Calculated properties

lanthanum palladium germanide La3Pd7Ge4 in C2/m | linear response in r2SCAN | λep (r2SCAN): 0.52